Crystal & Case & Theory & Remark & Core-level C 1s binding-energy shift (relative to C bonded to 3 H and Si in gaseous SiMe3(NHSiMe3)) [eV] \\
\hline
bare, unpassivated (001) surface of the monoclinic polymorph of HfO$_2$ & C atom (bonded to 3 H and Si, and to Hf of the surface) of intact adsorbed SiMe3(NHSiMe3), 0.95 nm⁻² coverage & PBEsol ΔSCF on r2SCAN+rVV10 geometries & not checked against measurements; the surface is metastable, as it has a lower form; at best metastable, as a reacted form is lower; a bond of the surface opens & 0.87 \\